Be4CuAl (space group Cm), neutral Be-on-Al antisite, under -4.5% of biaxial strain in the (110) plane, 36-atom cell, from the pure elements; PET-OMAD-S (machine-learned potential); formation energy E_f -0.13 eV
NaLiSiH6 (space group F-43m), (110) surface, 7.5 Å film; HSE06@PBE; IP 5.29 eV
Ag2As2S3Te2Se (space group Cm); GGA-PBE; volume per atom 28.9 Å^3/atom
In5P3Bi2 (space group I-4m2); GGA-PBEsol (remark: doubtful); D(E) averaged from about 0.4 eV below to about 0.4 eV above E_F 0.094 states/eV per atom
TaMoN(100) slab (space group P4/nmm), film 6.2 angstroms in thickness; GGA-PBE; D(E) averaged from about 0.2 eV below to about 0.2 eV above E_F 0.700 states/eV per atom
PrYH6 (space group P4/mmm); GGA-PBE; volume per atom 9.2 Å^3/atom
ordered InP0.5Sb0.5(11-20) slab (space group R3m), film 8.9 angstroms in thickness; RPBE (remark: doubtful: it includes the strain energy of another functional's geometry); surface energy γ 0.27 J/m²
iron selenide (space group P63/mmc); LDA; computed E_g 0.00 eV
1T-VTe2 (space group P-3m1), sheet, 2 layers; rev-vdW-DF2; net magnetization 0.23 μ_B/atom
orthorhombic dinickel silicide(100) slab, film 7.4 angstroms in thickness; revPBE; D(E) averaged from about 0.2 eV below to about 0.2 eV above E_F 0.653 states/eV per atom
FeTeS (space group Pmn21); r²SCAN; hole effective mass m_h* harmonically averaged over directions 0.597 m₀
ordered Sb0.5As1.5In (space group P-6m2), neutral antisite indium on the antimony sublattice (In_Sb), 24-atom supercell; WC; D(E) averaged from about 0.4 eV below to about 0.4 eV above E_F 0.382 states/eV per atom
AuSn2(001) slab (space group I4/mmm), film 12.9 angstroms in thickness; GGA-PBEsol; surface energy γ 0.35 J/m²
MgSnO2(010) slab (space group P21/m), film 7.1 angstroms in thickness; GGA-PBEsol; IP 4.63 eV
ordered W0.5Mo0.5Si2 (space group Cmmm), neutral vacant molybdenum site (Va_Mo), 36-atom supercell; GGA-PBEsol; D(E) averaged from about 0.4 eV below to about 0.4 eV above E_F 0.125 states/eV per atom
ordered CoGa0.5Al0.5(110) slab (space group P4/mmm), film 4.0 angstroms in thickness; MACE-MPA-0 (machine-learned potential); surface energy γ 1.83 J/m²